Computed values

amorphous SiO2 surface model (OH coverage = 4.1 nm⁻²), band of the antisymmetric C-H stretch of CH3 bonded to N (the 2nd highest in wavenumber of 3 such; 2 modes per cell) at the reacting site before the step O-H* + (O)2Hf(NEtMe)2* → (O)3Hf(NEtMe)* + HNEtMe (earlier: Hf(NEtMe)4 binds at O-H and loses NEtMe as HNEtMe, then the grafted group loses NEtMe as HNEtMe to another O-H), 1.5 nm² cell by r2SCAN+rVV10 (remark: not checked against measurements; one small patch, and a learned potential made the glass) -> out-of-plane IR intensity per cell 19 km/mol
clean Si0.75Ge0.25(001)-2×1 slab, band of the Si-H stretch of SiH bonded to three Si (one mode per cell) at the reacting site after the step AsH3(g) → AsH2* + H* (at the two atoms of one dimer (bare Si and bare Si)), 2.4 nm² cell by PBEsol (remark: not checked against measurements; the product may have lower forms) -> out-of-plane IR intensity per cell 9.7 km/mol
TiN(111), with a full layer of NH in the places of the next N, band of the N-H stretch of hydrogen-bonded NH bonded to three Ti (2 modes per cell) at the reacting site after the step N-H* + MoO2Cl2 → N-MoO2Cl* + HCl, 0.9 nm² cell by rev-vdW-DF2 (remark: not checked against measurements; an idealized termination; the product may have lower forms) -> out-of-plane IR intensity per cell 8.6 km/mol
hydroxylated monoclinic HfO2(-111), with 2.3 terminal OH and 2.3 bridging OH per nm², band of the torsion of OH bonded to Hf (mixed with the Hf-O stretch of OH bonded to Hf; one mode per cell) at the reacting site before the step OH* + MeSO3H → O3SMe* + H2O, 1.3 nm² cell by PBEsol (remark: not checked against measurements; rough, from few k-points) -> in-plane IR intensity per cell (x + y) 45 km/mol
adsorbate-free Si(100) with tilted dimers in a p(2×2) arrangement, band of the antisymmetric N-C stretch of CH3 bonded to N (mixed with the rock of CH3 bonded to N; the 2nd highest in wavenumber of 3 such; one mode per cell) at the reacting site after the step HfCp(NMe2)3 → Hf(C5H5)(NMe2)2* + NMe2*, 1.2 nm² cell by PBEsol (remark: not checked against measurements; the product may have lower forms; rough, from few k-points) -> in-plane IR intensity per cell (x + y) 7.8 km/mol
amorphous Si3N4 slab bearing 4.3 NH2 and 4.3 NH per square nanometer of surface, band of the symmetric N-H stretch of weakly hydrogen-bonded NH2 bonded to Si (one mode per cell) at the reacting site after the step N-H* + SiMe3(NMe2) → N-SiMe3* + HNMe2, 1.2 nm² cell by rev-vdW-DF2 (remark: not checked against measurements; one small patch, and a learned potential made the glass; the product may have lower forms) -> out-of-plane IR intensity per cell 3.3 km/mol
diamond(111) with one C–H bond at each surface C atom, band of the rock of CH3 bonded to N (mixed with the antisymmetric Hf-N stretch of N bonded to two C and Hf; the 4th highest in wavenumber of 4 such; 3 modes per cell) at the reacting site after the step C-H* + Hf(NMe2)4 → C-Hf(NMe2)3* + HNMe2, 0.9 nm² cell by r2SCAN+rVV10 (remark: not checked against measurements; the product may have lower forms) -> out-of-plane IR intensity per cell 3.2 km/mol
amorphous InGaZnO4 surface model (OH coverage = 6.9 nm⁻²), band of the O-H stretch of hydrogen-bonded OH bonded to Ga and In (the lower in wavenumber of 2 such; one mode per cell) at the reacting site before the step O-SiH2(NEt2)* + H2O → O-SiH2(OH)* + HNEt2 (earlier: SiH2(NEt2)2 binds at O-H and loses NEt2 as HNEt2), 1.2 nm² cell by rev-vdW-DF2 (remark: not checked against measurements; one small patch, and a learned potential made the glass) -> out-of-plane IR intensity per cell 240 km/mol